Lu2Te4O11 (C2/c)
functional: r²SCAN
net magnetic moment μ: 0.00 Bohr magnetons per atom

YCuOS (P4/nmm)
functional: r2SCANh
net magnetic moment μ: 0.00 Bohr magnetons per atom